Simulation summary

r2SCAN meta-GGA gives a defect pair of the F interstitial and Be substituting for Ga in GaN (gallium nitride) (charge -1, Cs symmetry, local vibrational mode: the 7th highest of 7, in a phonon gap) a kinetic energy distribution (KED) fraction for one gallium atom 2.50 Å from the defect's fluorine of 0.03 and an inclination to the c axis of the motion of the beryllium atom in the defect of 62 °.
r2SCAN meta-GGA gives a defect pair of a P antisite on the In site and Be substituting for In in InP (indium phosphide) (charge -1, Cs symmetry, local vibrational mode: the 9th highest of 13 found about its light atoms, in a phonon gap) (remark: further local modes may be missing; the cell may be too small) a kinetic energy fraction of the mode localized on the larger contributor of the 2 P neighbors at 2.24 Å from the defect Be of 0.32, a kinetic energy fraction of the mode localized on the smaller contributor of the 2 P neighbors at 2.24 Å from the defect Be of 0.21, a mode kinetic energy fraction on the defect P of 0.07, a proportion of the vibrational mode's kinetic energy localised on the phosphorus neighbour with the greater share among the 2 at 2.32 Å from the defect's phosphorus of 0.07, a mode kinetic energy fraction on the defect Be of 0.06 and an E<sub>kin</sub>(atom)/E<sub>kin</sub>(mode) for P at 2.32 Å from the defect P (smaller ratio of 2 such atoms) of 0.06.